compound & space group & case & method & remark & result \\
\hline
β-N$_4$Si$_3$ & P6$_3$/m, no. 176 & silicon–vacancy defect pair (Si$_{\mathrm{N}}$–Vac$_{\mathrm{N}}$), on the N site with 3 Si neighbours at a mean 1.73 Å and the N site with 3 Si neighbours at a mean 1.74 Å, net spin 1 μB at charge +3 and 0 μB at charge +2 & DD-r2SCAN & the pair isn't bound at some charges; such barriers missed their lab check, and real ones can be far lower & E$_b$,p (classical, CC diagram, q = +2 before capture) 0.00 eV; Marcus hole-capture barrier, q = +2 0.00 eV \\
diamond cubic Si & Fd$\bar{3}$m, no. 227 & vacancy–oxygen defect pair (Vac$_{\mathrm{Si}}$–O$_{\mathrm{i}}$), net spin 0 μB at charge 0 and 1 μB at charge -1 & DFT-HSE06 & from an extrapolated curve; such barriers missed their lab check, and real ones can be far lower & classical electron trapping barrier from configuration-coordinate potential energy curves, defect charge 0 before capture 0.01 eV \\
α-GaN & - & ruthenium at the gallium position, net spin 1 μB at charge 0 and 2 μB at charge -1, in a metastable form at charge -1 & DFT-HSE06 & the carrier changes its orbital on the way; from an extrapolated curve; such barriers missed their lab check, and real ones can be far lower & E$_b$,p (classical, CC diagram, q = -1 before capture) 2.04 eV \\
monoclinic HfO$_2$ & P2$_1$/c, no. 14 & niobium–vacancy defect pair (Nb$_{\mathrm{Hf}}$–Vac$_{\mathrm{O}}$), on the O site with 3 Hf neighbours at a mean 2.08 Å, net spin 1 μB at charge +2 and 0 μB at charge +1 & DFT-r2SCAN & such barriers missed their lab check, and real ones can be far lower & classical electron trapping barrier from configuration-coordinate potential energy curves, defect charge +2 before capture 0.27 eV; Marcus activation energy for electron capture by the defect in charge state +2 0.22 eV \\
4H-CSi & - & vacant silicon site, on the quasi-cubic site of Si, net spin 2 μB at charge -2 and 1 μB at charge -3 & DFT-r2SCAN & such barriers missed their lab check, and real ones can be far lower & classical electron trapping barrier from configuration-coordinate potential energy curves, defect charge -2 before capture 0.00 eV; Marcus activation energy for electron capture by the defect in charge state -2 0.00 eV \\
alpha-Al$_2$O$_3$ & - & calcium at the aluminum position, net spin 3 μB at charge +2 and 2 μB at charge +1 & HISS & the spin is unsure; such barriers missed their lab check, and real ones can be far lower & E$_b$,p (classical, CC diagram, q = +1 before capture) 0.13 eV \\
InGaZnO4 & P2/m & Tc on Ga's site, with its cations ordered, net spin 1 μB at charge +3 and 2 μB at charge +2 & HISS & such barriers missed their lab check, and real ones can be far lower & classical electron trapping barrier from configuration-coordinate potential energy curves, defect charge +3 before capture 1.23 eV; Marcus activation energy for electron capture by the defect in charge state +3 1.37 eV; E$_b$,p (classical, CC diagram, q = +2 before capture) 0.07 eV; Marcus hole-capture barrier, q = +2 0.07 eV \\
hexagonal La$_2$O$_3$ & - & vacant oxygen site, on the O site with 6 La neighbours at a mean 2.73 Å, net spin 0 μB at charge +2 and 1 μB at charge +1, in a metastable form at charge +2 & HISS & from an extrapolated curve; such barriers missed their lab check, and real ones can be far lower & classical electron trapping barrier from configuration-coordinate potential energy curves, defect charge +2 before capture 0.29 eV \\
β-Ga$_2$O$_3$ & C2/m, no. 12 & interstitial nitrogen atom, net spin 1 μB at charge 0 and 0 μB at charge -1, in a metastable form at charge -1 & DFT-r2SCAN & a lower electronic state was found; such barriers missed their lab check, and real ones can be far lower & classical electron trapping barrier from configuration-coordinate potential energy curves, defect charge 0 before capture 0.28 eV; Marcus activation energy for electron capture by the defect in charge state 0 0.25 eV \\
Ge-I & - & nitrogen substitutional, net spin 0 μB at charge +1 and 1 μB at charge 0 & DFT-r2SCAN & from an extrapolated curve; such barriers missed their lab check, and real ones can be far lower & classical electron trapping barrier from configuration-coordinate potential energy curves, defect charge +1 before capture 1.75 eV \\
monoclinic ZrO2 & P21/c & Te on O's site, on the O site with 3 Zr neighbours at a mean 2.09 Å, net spin 0 μB at charge +2 and 1 μB at charge +1, in a metastable form at charge +1 & DFT-r2SCAN & it has rearranged away from the named sites; one charge is never the lowest (negative U); the host also self-traps holes; such barriers missed their lab check, and real ones can be far lower & E$_b$,p (classical, CC diagram, q = +1 before capture) 0.37 eV; Marcus hole-capture barrier, q = +1 0.25 eV \\
α-quartz O$_2$Si & - & magnesium–tin defect pair (Mg$_{\mathrm{Si}}$–Sn$_{\mathrm{Si}}$), net spin 0 μB at charge 0 and 1 μB at charge -1 & DFT-HSE06 & it has rearranged away from the named sites; a lower electronic state was found; the carrier moves to other atoms on the way, and a lower barrier may exist; one vibration describes it poorly; such barriers missed their lab check, and real ones can be far lower & classical electron trapping barrier from configuration-coordinate potential energy curves, defect charge 0 before capture 0.30 eV; Marcus activation energy for electron capture by the defect in charge state 0 0.08 eV \\
zincblende Si$_{0.5}$Ge$_{0.5}$ & - & interstitial boron atom, an ordered alloy, net spin 0 μB at charge +1 and 1 μB at charge 0, in a metastable form at charge +1 & DD-r2SCAN & one charge is never the lowest (negative U); from an extrapolated curve; such barriers missed their lab check, and real ones can be far lower & E$_b$,p (classical, CC diagram, q = 0 before capture) 0.10 eV \\
wurtzite AlN & - & vacant nitrogen site, net spin 0 μB at charge -1 and 1 μB at charge -2 & DD-r2SCAN & the spin is unsure; a lower electronic state was found; the carrier changes its orbital on the way; a real capture probably passes through an excited state; from an extrapolated curve; such barriers missed their lab check, and real ones can be far lower & classical electron trapping barrier from configuration-coordinate potential energy curves, defect charge -1 before capture 0.05 eV \\